DFT results

Compound, Space group, Functional, Remark, Magnetic moment per atom [μ_B/atom]
CaFeSiO₄, Imma, r2SCAN+U, -, 0.0
CdGeSeBr₂, Cmc2₁, r2SCAN+rVV10, -, 0.0
Eu₃Ga₂P₄, C2/c, DFT (r2SCAN), -, 2.3
VCoSi, Pnma, DFT (PBE), -, 0.0
K₂MnBr₅, P4/mmm, r2SCAN+U, -, 0.5
Tl₂BaGeTe₄, I4̄2m, r2SCAN+rVV10, -, 0.0
LiTlF₄, P3, DFT (r2SCAN), -, 0.0
Sr₂Pd₂Al, Fdd2, DFT (r2SCAN), -, 0.0
TiTaS4, P312, r2SCAN+rVV10, -, 0.0
NdP₅, P2₁/m, DFT (r2SCAN), 4f moments left out, 0.0
Nb₄TcSi, P4/mcc, DFT (r2SCAN), -, 0.0
BaSn(SO4)2, C2, DFT (PBE), -, 0.0